near-interface oxygen vacancy in the Al2O3/As-terminated In0.5Ga0.5As(001) stack, 1.8 Å into the amorphous Al2O3 from interface 1, the upper As-terminated (001) face of In0.5Ga0.5As against Al2O3, total charge 0, reaction: the O vacancy + H2 → 2 H on its cations by HISS (remark: one path at one site in one model; an end point may not be fully relaxed; the path dips below its start; not checked against measurements) => forward barrier 0.18 eV, reaction energy (final less initial state) -1.75 eV